Computed values

Q: What does LAK on r²SCAN geometries give for an O atom (bonded to 1 In and 2 Ga at 1.87 to 2.15 Å) in amorphous In-Ga-Zn oxide (In:Ga:Zn = 1:4:1) (defect-free, quenched sample 2) (remark: such values missed their lab check; a learned potential made the glass)?
A: The quadrupole coupling C_Q of ¹⁷O is 5.19 MHz.

Task: estimate the transition-state theory on RPBE//r²SCAN+rVV10 result for the reaction NH3 → NH2* + H* (dissociative adsorption) on bare amorphous InGaZnO4 (1.16 nm² cell) (remark: r2SCAN+rVV10 missed its lab check on barriers; one patch of a glass that a learned potential made).
Answer: log10 of the rate constant of crossing the barrier in s⁻¹ (from the adsorbed state, 100 °C) 1.1, log10 of the rate constant of crossing the barrier in s⁻¹ (from the adsorbed state, 200 °C) 3.5, log10 of the rate constant of crossing the barrier in s⁻¹ (from the adsorbed state, 300 °C) 5.1 and log10 of the rate constant of crossing the barrier in s⁻¹ (from the adsorbed state, 400 °C) 6.2

Q: What does CCSD(T)//ωB97X-D3(BJ) give for the gas-phase dissociation MgH(iPr) → MgH + iPr (remark: not checked against measurements)?
A: The bond dissociation energy at 0 K is 2.23 eV.

Q: What does r²SCAN+rVV10 give for the band of the Si-I stretch of I bonded to Si (mixed with the skeletal bend at SiH2 bonded to I and O; one mode per cell) at the reacting site after the step O-H* + SiH2I2 → O-SiH2I* + HI on a-SiO$_2$ (4.1 OH/nm²) (1.5 nm² surface cell) (remark: one small patch, and a learned potential made the glass; the product may have lower forms; less sure, as it couples to atoms that were held)?
A: The share of the named motion in the band is 59 %.

Q: What does PBE0-D3(BJ) give for the gas-phase reaction PMe3 + NH3 → PMe2(NH2) + CH4 (remark: not checked against measurements; the barrier from the reactants' complex may be much higher)?
A: The activation enthalpy at 298 K (one step, from separated reactants) is 273.7 kJ/mol and the activation entropy at 298 K and 1 bar (one step, from separated reactants) is -134 J/(mol K).

Q: What does DFT (PBEsol) give for the hcp Ru(0001) / 12.3 B atoms per nm² / hcp Ru(0001) junction (listed from the bottom up, close-packed rows parallel) (remark: the same calculation in r2SCAN missed its lab check; an idealized interface; the parted faces rebuild)?
A: The work of separation (at the weakest cut) is 5.92 J/m².

Q: What does PBEsol (partly with r²SCAN force constants) + T-matrix and Boltzmann transport give for a silver-on-aluminum substitution in aluminum nitride AlN (charge state -2, free-carrier scattering neglected, defect concentration 1 × 10²⁰ cm⁻³, directionally averaged) (remark: the same calculation in r2SCAN missed its lab check on dopants that give free carriers; the defect's scattering is probably a little low; from a small supercell, whose images affect the defect strongly)?
A: The lattice thermal conductivity at 300 K (free paths limited by boundaries to 20 nm) is 26.2 W/(m K), the lattice thermal conductivity at 300 K (free paths limited by boundaries to 100 nm) is 51.9 W/(m K) and the lattice thermal conductivity at 300 K (free paths limited by boundaries to 1000 nm) is 77.8 W/(m K).

Task: estimate the HSE06 hybrid DFT result for a vacancy of O in Si2N2O (Cmc21) (charge +1, spin 1/2, about Cs symmetry, nucleus: N with 3 Si at 1.69 to 1.75 Å, 1.69 Å from the atom with the most spin, mean of 2 alike, the higher in isotropic coupling's size of 2 such) (remark: this charge is never the stable one).
Answer: net p spin on the atom (in its PAW sphere) 0.035 electrons